We ran r2SCAN meta-GGA on B2 Gd1 Rh3 [#191] and found that its shear elastic modulus is 68.6 GPa, its Young's modulus (Y) is 186 GPa, its transverse contraction ratio is 0.36, its crystal density is 10.3 g/cm^3, its bulk modulus under hydrostatic loading is 214 GPa and its Ranganathan–Ostoja-Starzewski anisotropy index is 8.3.
We ran r2SCAN meta-GGA on YRu2P2 [I4/mmm] and found that its Y 4d partial density of states at the Fermi level per eV per Y atom is 0.45, its Ru 4d partial density of states at the Fermi level per eV per Ru atom is 0.46 and its P 3p partial density of states at the Fermi level per eV per P atom is 0.14.